| compound | space group | method | result |
|---|---|---|---|
| triclinic Cs$_{4}$Co$_{3}$F$_{10}$ | No. 2 | r2SCAN+U | elastic constant (C44) 14.3 GPa; elastic constant (C55) 17.3 GPa; elastic constant (C66) 13.4 GPa; elastic constant (C14) -0.1 GPa; elastic constant (C15) 0.0 GPa; elastic constant (C16) -0.1 GPa |
| trigonal HfTiN | No. 156 | r²SCAN | elastic constant (C11) 358 GPa; elastic constant (C12) 52.1 GPa; elastic constant (C13) 95.2 GPa; elastic constant (C33) 371 GPa; elastic constant (C44) 49.6 GPa; elastic constant (C14) 44.3 GPa |
| triclinic Ag$_{2}$PdIrF$_{8}$ | No. 2 | r²SCAN | elastic constant (C44) 11.0 GPa; elastic constant (C55) 8.7 GPa; elastic constant (C66) 22.6 GPa; elastic constant (C14) 1.3 GPa; elastic constant (C15) -2.3 GPa; elastic constant (C16) -1.9 GPa |
| monoclinic MnNiAs$_{4}$ | No. 10 | r²SCAN | elastic constant (C44) 49.8 GPa; elastic constant (C55) 83.1 GPa; elastic constant (C66) 78.7 GPa; elastic constant (C15) -10.1 GPa; elastic constant (C25) 1.8 GPa; elastic constant (C35) 8.2 GPa |
| triclinic La$_{5}$Co$_{3}$ | No. 2 | r²SCAN | elastic constant (C24) 0.7 GPa; elastic constant (C25) -2.9 GPa; elastic constant (C26) 3.8 GPa; elastic constant (C34) -3.0 GPa; elastic constant (C35) -2.5 GPa; elastic constant (C36) 0.8 GPa |
| TiAsS | Immm | r²SCAN | elastic constant (C11) 186 GPa; elastic constant (C12) 36.0 GPa; elastic constant (C13) 76.6 GPa; elastic constant (C22) 302 GPa; elastic constant (C23) 44.8 GPa; elastic constant (C33) 189 GPa |
| orthorhombic Pd$_{2}$B | No. 58 | r²SCAN | elastic constant (C11) 228 GPa; elastic constant (C12) 189 GPa; elastic constant (C13) 143 GPa; elastic constant (C22) 237 GPa; elastic constant (C23) 144 GPa; elastic constant (C33) 263 GPa |
| orthorhombic ordered Zr$_{0.5}$Ti$_{0.5}$Si | No. 31 | r²SCAN | elastic constant (C11) 271 GPa; elastic constant (C12) 113 GPa; elastic constant (C13) 78.3 GPa; elastic constant (C22) 237 GPa; elastic constant (C23) 80.4 GPa; elastic constant (C33) 311 GPa |